Calculated properties

Task: estimate the PBEsol on HSE06 geometries result for the model's 80 Si atoms bonded to four Si in the Si in a stack of Si(001)-supported HfO2/SiO2 containing Al dopants (remark: atoms' shifts narrowly missed their lab check; one small model of the interface; the frozen core made Si's shifts 12% too large in test molecules).
Answer: site-averaged Si 2p XPS binding energy shift from the mean peak position inside the Si (initial-state approximation) -0.05 eV, min. initial-state Si 2p CLS (vs. Si interior average) -0.54 eV and initial-state Si 2p binding energy shift (maximum value, zero at the mean line inside the Si) 0.23 eV